amorphous HfO2 between TaN(001) electrodes with 4.8 more O per nm², Ta atom (bonded to 2 O at 2.01 to 2.02 Å and 4 N at 2.11 to 2.38 Å; bonded to the added O; in the electrode's outer plane) at interstitial O (1.9 Å into the amorphous HfO2 from the electrode's outer plane) in a stack; r2SCAN ΔSCF (remark: atoms' shifts narrowly missed their lab check; one small model of the interface; the stack has a lower, rebuilt form; includes a wider rearrangement of the stack); core-level Ta 4f binding-energy shift (relative to the same atom without the defect) -0.10 eV